Simulation summary

Y substituting for Hf at the 180° domain wall on (010) in ferroelectric orthorhombic (Pca2_1) HfO2, tetragonal pattern kept, polar layers in register, -2% biaxial strain transverse to the polar axis, charge -1, defect at (0, 0, 0) (non-polar parent cell), 1 defect per 52 Å² of wall by PBEsol on r²SCAN+rVV10 geometries (remark: not checked against measurements; the wall is held partway through a step, so it depends on the defects' spacing; uncorrected for its images' field, which can attract the wall) -> defect binding energy at the domain wall, where positive values favour binding 0.219 eV
Fe substituting for Ti at the 180° domain wall on (110) in tetragonal PbTiO3, a, b lattice-matched to SrTiO3, defect charge -1 e, position (0.5, 0.5, 0.5) in fractions of the non-polar parent unit cell, 1 defect/91 Å² of domain wall by HSE06 on r²SCAN+rVV10 geometries (remark: not checked against measurements; uncorrected for its images' field, which can attract the wall) -> defect binding energy at the domain wall, where positive values favour binding 0.034 eV, abs(ΔE) between the two domains 0.001 eV
Y_Hf–V_O pair at the 180° (110) DW in polar o-phase Hf0.5Zr0.5O2 (Pca2_1), tetragonal pattern inverted, polar layers in registry, alternating-layer cation order along c, q = +1, defect sites (0, 0, 0) and (0.25, -0.25, 0.25) in the nonpolar reference cell, 3-coordinate O site, 1 complex per 74 Å² of DW by r²SCAN+rVV10 (remark: not checked against measurements; uncorrected for its images' field, which can attract the wall) -> defect binding energy at the domain wall, where positive values favour binding 0.982 eV, abs(ΔE) between the two domains 0.000 eV
Si_Al–C_N complex at the 180° domain wall lying in the (11-20) plane of wurtzite AlN, armchair inversion domain wall, net defect charge 0, positions (0.333, 0.667, 0) and (0.333, 0.667, -0.5) in the non-polar parent unit cell, 107 Å² of wall per defect pair by r²SCAN on r²SCAN+rVV10 geometries (remark: not checked against measurements) -> defect binding energy at the domain wall, where positive values favour binding 0.041 eV, abs(ΔE) between the two domains 0.757 eV